First-principles data

Mg5S2SeTe2 [C2/m] / LMBJ / mean electron mass 0.32 m_e
BaSrGeS4 [P2_1/m], uniaxial [100] strain of -2.4% / DFT-r2SCAN (remark: doubtful) / mean electron mass 0.88 m_e
SrCa4MgSe6 [C2/m] / DFT-r2SCAN (remark: doubtful) / mean electron mass 0.41 m_e
Cd5SSeTe3 [R3m] / DFT-r2SCAN / mean electron mass 0.10 m_e
Al4ZrGeS10 [Amm2], under biaxial strain of +0.5% in the (100) plane / DFT-PBEsol (remark: doubtful) / mean electron mass 0.73 m_e
ScBN2 [P3m1] / DFT-r2SCAN (remark: doubtful) / mean electron mass 0.88 m_e
AlAsSiS [P3m1], under biaxial strain of -1% in the (0001) plane / HSE06+D3 / mean electron mass 0.55 m_e
SbNO [I2_12_12_1], -4.5% strain along the [001] axis, no transverse cell relaxation / DFT-HSE06 / mean electron mass 0.44 m_e
BaSr2S3 [C2/m] / DFT-r2SCAN (remark: doubtful) / mean electron mass 0.43 m_e
CSe2 [Pa-3], P = 1 GPa / DFT-HSE06 / mean electron mass 1.44 m_e
cubic K2SnBr6 [Fm-3m] / SCAN / mean electron mass 0.34 m_e
BaPbO2 [P4/mmm] / r2SCAN+rVV10 / mean electron mass 0.20 m_e
Zr2TiPtS8 [P2/m] / rev-vdW-DF2 (remark: doubtful: the gap is so narrow that the bands may be inverted) / mean electron mass 1.31 m_e
C12H30I4N2 [C2/m] / DFT-PBEsol (remark: doubtful) / mean electron mass 2.09 m_e
C6N4 [P21/c] / r2SCAN+D3(BJ) / mean electron mass 1.39 m_e
Mg2Be2Zn3S7 [Cm] / DFT-PBEsol / mean electron mass 0.24 m_e
CaSnI4 [C2/m] / r2SCAN+rVV10 / mean electron mass 0.41 m_e
TeO3 [R-3c], -2.4% uniaxial strain along [0001], other dimensions held / DFT-PBEsol / mean electron mass 0.48 m_e
Ba2PbTe3 [P-3m1], under biaxial strain of -1% in the (0001) plane / DFT-HSE06 / mean electron mass 0.27 m_e
C6H4BrNO [P21] / HLE16 (remark: doubtful) / mean electron mass 5.47 m_e
C7H3ClN2O2 [P-1] / HSE06+D3(BJ) (remark: doubtful) / mean electron mass 8.68 m_e
AcCd2BiO6 [R3] / DFT-PBEsol / mean electron mass 0.25 m_e
GaAl2As3 [P3m1] / DFT-PBEsol / mean electron mass 0.08 m_e
C10H6Ga2F4N4 [C2/m], +3% strain along the [001] axis, no transverse cell relaxation / HSE06+D3(BJ) / mean electron mass 3.15 m_e